zirconium orthosilicate (ZrSiO4) (space group I4_1/amd), Ga(Si), 1/6 substitution by HSE -> substitution energy 7.05 eV
(010)-oriented LaCO surface (space group C2/m), film thickness 4.0 Å by r²SCAN (remark: doubtful: it includes the strain energy of another functional's geometry) -> surface energy 0.83 J/m2
Al2GeSe (space group Pmmm) by GGA-PBEsol -> volume 18.8 Å³/atom
Ti3Al7 (space group C2/m), (110) surface, 3.7 Å film by GGA-PBEsol -> work function 4.23 eV
RuO3 (space group P6322), Cl substituting for O, 1 in 18 by LDA (remark: doubtful: it includes the strain energy of another functional's geometry) -> substitution energy 1.13 eV
(100)-oriented SnCoTi surface (space group Pnma), film thickness 12.4 Å by optPBE-vdW -> density of states within about 0.2 eV of the Fermi level 0.664 states/eV per atom
CuAg2Mg (space group I4/mmm) by r²SCAN+D3(BJ) -> calculated band gap 0.00 eV
USbTe (space group P4/nmm), (100) surface, 6.4 Å film by GGA-PBEsol -> mean distance to the nearest neighbour 3.041 Å, distance between the film's outermost nuclei 4.407 Å, shortest distance between two atoms 2.963 Å